Crystal, Space group, Case, Theory, Result
Cu2AgSbTe4, "I-42m, no. 121", -, PBEsol, density of states N(E) averaged over approximately E_F ± 0.2 eV 0.275 states/eV per atom; Voigt–Reuss–Hill shear modulus 16.90 GPa; aggregate Young's modulus Y (VRH) 45.91 GPa; elastic stiffness constant C11 68.00 GPa; elastic stiffness constant C12 48.13 GPa; elastic stiffness constant C13 46.15 GPa
Pd5Cu, Cmmm, +0.75% biaxial strain in the (001) plane, r2SCAN, density of states N(E) averaged over approximately E_F ± 0.2 eV 1.268 states/eV per atom; strain-induced change in total energy 0.606 meV atom⁻¹; average in-plane stress (σ_xx + σ_yy)/2 (tensile > 0) 1.048 GPa
CuIr, "Pm-3m, no. 221", -, LDA, density of states N(E) averaged over approximately E_F ± 0.2 eV 1.643 states/eV per atom; Fermi-surface average of v_F 3.302 10⁵ m/s; maximum atom-resolved spin moment 0.000 μ_B
Ni2Pt3Fe2, "Cm, no. 8", -, vdW-DF-C09, density of states N(E) averaged over approximately E_F ± 0.2 eV 1.057 states/eV per atom; spin polarisation in the vicinity of the Fermi level -50.10 %; maximum atom-resolved spin moment 2.931 μ_B
Cu3Cd5, "I4mm, no. 107", -, r2SCAN, density of states N(E) averaged over approximately E_F ± 0.2 eV 0.233 states/eV per atom
Cu3Ir, "C2/m, no. 12", +1% biaxial strain in the (001) plane, N12, density of states N(E) averaged over approximately E_F ± 0.2 eV 0.677 states/eV per atom; Fermi-surface average of v_F 3.753 10⁵ m/s
ZnAg2Y, "C2/c, no. 15", -, PBEsol, density of states N(E) averaged over approximately E_F ± 0.2 eV 0.462 states/eV per atom
Ir4RhHf5, "P4/mmm, no. 123", on the lattice of Hf5RhCo4, r2SCAN, density of states N(E) averaged over approximately E_F ± 0.2 eV 0.964 states/eV per atom
Al2FeB2, "P4/mbm, no. 127", -, PBEsol+SOC, density of states N(E) averaged over approximately E_F ± 0.2 eV 0.372 states/eV per atom; maximum atom-resolved spin moment 0.169 μ_B; maximum absolute site-resolved orbital moment m_orb 0.001 μ_B
Ni4Au3In3, P2/m, -, PBEsol, density of states N(E) averaged over approximately E_F ± 0.2 eV 0.545 states/eV per atom; Voigt–Reuss–Hill shear modulus 38.38 GPa; aggregate Young's modulus Y (VRH) 105.1 GPa; ν (Hill average) 0.370; polycrystalline longitudinal sound velocity 3.952 km/s; polycrystalline shear wave velocity 1.797 km/s
Ni2PtCo2Cu3, "Fmmm, no. 69", -, LDA, density of states N(E) averaged over approximately E_F ± 0.2 eV 1.517 states/eV per atom; spin polarisation in the vicinity of the Fermi level -72.10 %; maximum atom-resolved spin moment 1.536 μ_B
Al2V6C, "Immm, no. 71", -, PBEsol, density of states N(E) averaged over approximately E_F ± 0.2 eV 0.713 states/eV per atom
Ga3PdCa3Ge2, "P-62m, no. 189", +2% biaxial strain in the (0001) plane, PBEsol, density of states N(E) averaged over approximately E_F ± 0.2 eV 0.298 states/eV per atom; strain-induced change in total energy 5.333 meV atom⁻¹; average in-plane stress (σ_xx + σ_yy)/2 (tensile > 0) 2.368 GPa
CuRu4Ta3, "Pmmm, no. 47", +2% uniaxial strain along [001], r2SCAN, density of states N(E) averaged over approximately E_F ± 0.2 eV 0.296 states/eV per atom; strain-induced change in total energy 4.604 meV atom⁻¹; uniaxial tensile stress (negative in compression) 5.068 GPa
Al3Co3MoTi, "P-4m2, no. 115", -, HSE06, density of states N(E) averaged over approximately E_F ± 0.2 eV 0.328 states/eV per atom
WVB4, "Pmmm, no. 47", -1% uniaxial strain along [100], PBEsol, density of states N(E) averaged over approximately E_F ± 0.2 eV 0.447 states/eV per atom; strain-induced change in total energy 1.478 meV atom⁻¹; uniaxial tensile stress (negative in compression) -5.723 GPa
Co2RuTa, "I4/mmm, no. 139", -0.8% biaxial strain in the (001) plane, mBEEF, density of states N(E) averaged over approximately E_F ± 0.2 eV 0.682 states/eV per atom; Fermi-surface average of v_F 3.477 10⁵ m/s
AuZr4AsO2, "P-6m2, no. 187", -, PBEsol+U, density of states N(E) averaged over approximately E_F ± 0.2 eV 0.424 states/eV per atom
In4AgNi2, "R-3m, no. 166", -, r2SCAN, density of states N(E) averaged over approximately E_F ± 0.2 eV 0.450 states/eV per atom; Voigt–Reuss–Hill shear modulus 27.54 GPa; aggregate Young's modulus Y (VRH) 74.21 GPa; elastic stiffness constant C11 110.3 GPa; elastic stiffness constant C12 64.90 GPa; elastic stiffness constant C13 64.54 GPa
Ta3Hf3Si4, "Amm2, no. 38", -2% uniaxial strain along [100], PBEsol, density of states N(E) averaged over approximately E_F ± 0.2 eV 0.300 states/eV per atom; strain-induced change in total energy 4.036 meV atom⁻¹; uniaxial tensile stress (negative in compression) -3.838 GPa
PbNiLu, "P63mc, no. 186", at 8 GPa, AM05, density of states N(E) averaged over approximately E_F ± 0.2 eV 0.662 states/eV per atom
Sc2C, "P-3m1, no. 164", -0.75% biaxial strain in the (0001) plane, WC, density of states N(E) averaged over approximately E_F ± 0.2 eV 0.893 states/eV per atom; Fermi-surface average of v_F 2.102 10⁵ m/s
W5Ta4, "P-3m1, no. 164", -, r2SCAN, density of states N(E) averaged over approximately E_F ± 0.2 eV 0.655 states/eV per atom
B2 GaCo, -, at 15 GPa, vdW-DF3-opt2, density of states N(E) averaged over approximately E_F ± 0.2 eV 0.653 states/eV per atom; Fermi-surface average of v_F 2.765 10⁵ m/s